First-principles data

At the DFT-r2SCAN level, tetragonal CaPt2Be2 (I4/mmm, no. 139) shows a volumetric mass density of 9.51 g/cc, an E_hull (compound itself excluded from the hull) of 84 meV/atom, a cohesive energy of the solid of 4.96 eV/atom and an electronic density of states at the Fermi level N(EF) of 0.38 per eV per atom.
According to r2SCAN+U, monoclinic W2O5 (C2/c, no. 15) has a net magnetization of 0.00 μB per atom.
According to DFT-r2SCAN, the (101) face of tetragonal Li2LaGaS4 (I-42m, no. 121) has a surface energy per unit area of 0.62 J/m2.
At the r2SCAN+rVV10 level, rhombohedral ZrIBr (R-3m, no. 166) shows a calculated minimum direct band gap of 1.36 eV.
According to r2SCAN+rVV10, monoclinic Li3Ti4PdPt3In3Sn (Cm, no. 8) has a volumetric mass density of 9.19 g/cc, an E_hull (compound itself excluded from the hull) of 12 meV/atom and a cohesive energy of the solid of 4.63 eV/atom.
According to linear response in r2SCAN, α-Ti2Be17 (spin-orbit: if heavy) has an electron-phonon coupling parameter λel-ph of 0.26.
At the an optimally tuned hybrid (PBE-based, with a spin-orbit correction) level, monoclinic YScO2(O2) (Cm, no. 8) shows a calculated difference between the minimum direct gap and the fundamental gap with the optimally tuned hybrid functional of 0.19 eV.
According to DFT-r2SCAN, orthorhombic Mg2SbN (Cmcm, no. 63) has a root-mean-square Fermi speed ⟨v_F²⟩^(1/2) of 7.62 10⁵ m/s, an a-axis plasma energy ħω_p of 7.52 eV, a plasma frequency for light polarized along b of 1.32 eV and an unscreened plasma frequency along c of 4.44 eV.
At the vdW-DF-cx level, monoclinic TiNb2S9 (P21/m, no. 11) shows an E_form of -0.97 eV/atom.
According to r2SCAN+U+rVV10, hexagonal NaTi2Cl9 (P63/m, no. 176) has a volumetric mass density of 2.44 g/cc and an E_hull (compound itself excluded from the hull) of 10 meV/atom.
At the DFT-r2SCAN level, hexagonal W5B2C4 (P63/mmc, no. 194) shows a reflectivity at 58.4 nm (TDDFT) of 42.3 %, a reflectivity at 30.4 nm (TDDFT) of 0.51 %, an inverse absorption coefficient α⁻¹ at 58.4 nm from time-dependent density functional theory of 5.0 nm and an inverse absorption coefficient α⁻¹ at 30.4 nm from time-dependent density functional theory of 18.9 nm.
According to r2SCAN+U, tetragonal Ba2CuWO6 (I4/mmm, no. 139) has an E_form of -2.50 eV/atom.
According to rev-vdW-DF2, Pb3As2 (R-3m) has a calculated bandgap energy of 0.00 eV.
At the r2SCAN+U level, monoclinic Li2CrO3 (C2/c, no. 15) shows a compression modulus of 93 GPa.
At the DFT-r2SCAN level, rhombohedral KTiO2 (R-3m, no. 166) shows an E_form of -2.59 eV/atom.
According to DFT-r2SCAN, LaAuIn4 (Cmcm) has a calculated bandgap energy of 0.00 eV.